First-principles data

Q: What does PBEsol0 give for Ce2TaPO8 [Cm]?
A: The largest atomic spin magnetic moment is 0.936 Bohr magnetons.

Task: estimate the PET-OMAD-S (machine-learned potential) result for the Cs-Rb-Au compound CsRb3Au4 [No. 123] (P4/mmm ordered phase, 50% dissimilar pairs).
Answer: energy relative to the Im-3m ordering -0.144 meV per atom

Q: What does PBEsol give for CdZrO3 (cadmium zirconium oxide) [No. 161] (+1% (10-10) biaxial strain)?
A: The hole eff. mass (directional harmonic avg.) is 2.236 m₀, the elastic strain energy is 1.826 meV per atom and the mean in-plane normal stress in the tension-positive convention is 2.401 GPa.

Q: What does SevenNet-l3i5 (machine-learned potential) give for MgCu2-type ScAl2 (remark: without LO-TO splitting)?
A: The highest phonon wavenumber at q = 0 (without LO–TO splitting) is 429 cm-1.

Q: What does LDA give for a 2D sheet of Ge2PBr?
A: The electron band mass is 0.17 m₀.

Q: What does PBE give for HfW2N3 (hafnium tungsten nitride) [No. 10]?
A: The unit cell dimension a is 5.279 Å, the b-axis length is 3.081 Å, the c is 7.923 Å, the mass density is 15.16 g/cm^3, the mean nearest-neighbour distance is 2.163 Å and the conventional-cell β is 90.84 deg.

Task: estimate the r²SCAN+D4 result for Bi4AsTe4I [No. 12] (+3% (100) biaxial strain).
Answer: computed band-gap energy 0.00 eV

Q: What does HSEsol give for AlGaN2 (aluminum gallium nitride) [No. 156]?
A: The computed lowest direct bandgap is 4.183 eV.

Q: What does LDA give for VO2(B) [No. 12] (+4.5% shear, axes [010] and [100])?
A: The electronic density of states near the Fermi level (within about 0.4 eV) is 0.462 states/eV per atom, the DOS spin polarization near E_F is 77.23 % and the largest atomic spin magnetic moment is 1.128 Bohr magnetons.

Q: What does LDA give for dhcp Al [P63/mmc] (at 6 GPa)?
A: The electronic density of states near the Fermi level (within about 0.2 eV) is 0.380 states/eV per atom and the Fermi-surface average of v_F is 12.95 10⁵ m/s.

Task: estimate the PBE result for HfGeSi4N8 [No. 82] (-4.5% (001) biaxial strain).
Answer: computed lowest direct bandgap 2.569 eV

Q: What does PBE give for InGaAl2Sb4 (indium gallium aluminum antimonide) [No. 6]?
A: The atomic volume is 31.7 Å³/atom.

Q: What does LDA give for the W-Mo compound WMo [No. 10] (+3% (001) biaxial strain)?
A: The electronic density of states near the Fermi level (within about 0.2 eV) is 0.558 states/eV per atom.

Task: estimate the PBEsol result for CaCdS2O8 [No. 38].
Answer: atomic volume 12.4 Å³/atom

Q: What does PET-OMat-S (machine-learned potential) give for RuCo2PtSi8 (ruthenium cobalt platinum silicide) [No. 160]?
A: The elastic modulus C44 is 50.70 GPa.

Task: estimate the PET-MAD-S 1.6 (machine-learned potential) result for IrWS (iridium tungsten sulfide) [No. 31] (remark: doubtful: it relaxed to a cell whose proportions differ from the given one's by over 8%).
Answer: lowest ω_opt(Γ) (< 0 if imaginary) 75.35 cm-1

Task: estimate the PBEsol result for InGaNSb [R3m] (-2.4% uniaxial strain along [0001]).
Answer: computed band-gap energy 0.00 eV

Q: What does revTPSS give for InAlN2 (indium aluminum nitride) [No. 8]?
A: The electron band mass is 0.15 m₀.

Q: What does optB88-vdW give for the Ti-W-Ta compound TiW2Ta2 [No. 8] (-3.6% uniaxial deformation along [001])?
A: The computed band-gap energy is 0.00 eV.

Q: What does PET-OMat-S (machine-learned potential) give for RuCoPd2Si8 (ruthenium cobalt palladium silicide) [No. 10] (remark: doubtful: it relaxed to a cell whose proportions differ from the given one's by over 8%)?
A: The atomic volume is 15.1 Å³/atom.

Q: What does rVV10 give for the Mg-Lu-Sc compound Mg6LuSc [No. 187] (+5.4% shear, axes [11-20] and [0001])?
A: The computed band-gap energy is 0.00 eV.

Q: What does GW (G₀W₀@PBE) give for HfSnSSe3 [No. 156] (-3% (0001) biaxial strain)?
A: The computed band-gap energy is 0.59 eV.

Task: estimate the r²SCAN result for PtGe2 (platinum germanide) [No. 58] (+2% biaxial strain in (001), no Poisson relaxation).
Answer: electronic density of states near the Fermi level (within about 0.2 eV) 0.360 states/eV per atom, elastic strain energy 14.62 meV per atom and mean in-plane normal stress in the tension-positive convention 6.480 GPa

Q: What does r²SCAN give for Ba2PbTiO6 (barium lead titanium oxide) [No. 225] (5 GPa)?
A: The atomic volume is 13.7 Å³/atom.